First-principles data

According to LAK with a full core hole on r²SCAN geometries, an O atom (neighbours Ga at 1.89 Å (which has 5 O), In at 2.02 Å (6 O), In at 2.19 Å (5 O)) in amorphous In-Ga oxide (In:Ga = 1:1) (defect-free, quenched sample 1, 1 eV broadening, energy scale calibrated to ZnO's measured peak) (remark: not checked against measurements; a learned potential made the glass) has a X-ray absorption cross-section σ at O K-edge peak 1 of 4 of 1.02 Mb, an O K-edge XANES peak height (absolute cross section, 2nd of 4 peaks) of 0.55 Mb, a peak absorption cross section σ_peak at the oxygen K edge (3rd peak out of 4) of 0.58 Mb and a σ_abs at the 4th of 4 O K-edge maxima of 0.64 Mb.
At the r²SCAN-D4//ωB97X-D3(BJ) level, the reaction RuF₂(CO)(g) + e⁻ → RuF₂⁺(g) + CO(g) + 2e⁻ (remark: not checked against measurements) shows a thermochemical threshold at 0 K of 11.70 eV.